Simulation summary

PBEsol+D3(BJ) run on Mg2GaBiO6 [R3] finished: formation energy per atom = -2.0 eV per atom
RPA@r²SCAN run on BaYPd4 [F-43m] finished: formation energy per atom = -0.6 eV per atom
r2SCAN meta-GGA run on Ag2InAlS2TeSe [P1] (remark: doubtful: it includes the strain energy of another functional's geometry) finished: formation energy per atom = -0.6 eV per atom
HSE06 hybrid DFT run on MgNbRuAl [F-43m] finished: formation energy per atom = -0.4 eV per atom
r2SCAN meta-GGA run on Ti4CdC2As [P-6m2] finished: formation energy per atom = -0.8 eV per atom
DFT (PBEsol) run on NaBiTi2O6 [P4mm] (remark: doubtful: it relaxed to a cell whose proportions differ from the given one's by over 8%) finished: formation energy per atom = -2.5 eV per atom
PET-OMAD-S (machine-learned potential) run on LaMoN3 [Ama2] finished: formation energy per atom = -0.8 eV per atom
r2SCAN meta-GGA run on RbNaAg2Te2 [P-3m1] finished: formation energy per atom = -0.7 eV per atom
r2SCAN meta-GGA run on TaMoSi [P-62m] finished: formation energy per atom = -0.6 eV per atom
DFT (PBEsol) run on LuNi3Si2 [P6/mmm] finished: formation energy per atom = -0.8 eV per atom
PET-OMat-S (machine-learned potential) run on Zn7S2Se2Te3 [C2/m] finished: formation energy per atom = -0.3 eV per atom
PET-OMAD-S (machine-learned potential) run on ZrPtSe2Te2 [P-3m1] (remark: doubtful: it includes the strain energy of another functional's geometry) finished: formation energy per atom = -0.6 eV per atom
DFT (PBEsol) run on HfTa3Cr4 [P4/mmm] finished: formation energy per atom = 0.0 eV per atom
r2SCAN meta-GGA run on PbCdZn2Se4 [P3m1] finished: formation energy per atom = -0.7 eV per atom
DFT (PBEsol) run on Ti5Ga6 [Cmmm] finished: formation energy per atom = -0.4 eV per atom
DFT-LDA run on Pb3Ge3S2Se4 [P-3m1] (remark: doubtful: it includes the strain energy of another functional's geometry) finished: formation energy per atom = -0.4 eV per atom
HSE06 hybrid DFT run on LaAgSe [P4/nmm] (remark: doubtful: it includes the strain energy of another functional's geometry) finished: formation energy per atom = -1.0 eV per atom
BLYP run on Sc3CrHf3N8 [R-3m] (remark: doubtful: it includes the strain energy of another functional's geometry) finished: formation energy per atom = -1.8 eV per atom
SCAN+rVV10 run on MgZn2SSe2 [Imm2] (remark: doubtful: it includes the strain energy of another functional's geometry) finished: formation energy per atom = -1.0 eV per atom
RPA@r²SCAN run on CoPtIr2Si5 [P3m1] finished: formation energy per atom = -0.3 eV per atom
r2SCAN meta-GGA run on GdAu6Si2 [P4/mmm] finished: formation energy per atom = -0.4 eV per atom
HSE06 hybrid DFT run on Co2Hf3Ge4 [C2/m] finished: formation energy per atom = -0.4 eV per atom
revTPSS run on KLaSn2O6 [P4/mmm] finished: formation energy per atom = -2.2 eV per atom
DFT (PBEsol) run on LuAgTeSe [P2/m] finished: formation energy per atom = -1.0 eV per atom
PET-OMat-S (machine-learned potential) run on CdSn2S3 [Cmcm] (remark: doubtful: it includes the strain energy of another functional's geometry) finished: formation energy per atom = -0.4 eV per atom
PET-OMat-S (machine-learned potential) run on Fe3Co2Pt6Ni [Amm2] finished: formation energy per atom = -0.2 eV per atom
r²SCAN+D3(BJ) run on GeSSe [P2] finished: formation energy per atom = -0.3 eV per atom
DFT (PBEsol) run on LaAlSe3 [R-3c] finished: formation energy per atom = -1.3 eV per atom
MACE-MPA-0 (machine-learned potential) run on Ge2Si7C [Imm2] finished: formation energy per atom = 0.2 eV per atom
DFT (PBEsol) run on Ba3Ga2Ge2 [Immm] finished: formation energy per atom = -0.6 eV per atom
HSE06 hybrid DFT run on Ca2LaYMg4Si4 [C2/m] finished: formation energy per atom = -0.4 eV per atom
MS-B86bl run on AgZnNbO4 [I-4] finished: formation energy per atom = -1.6 eV per atom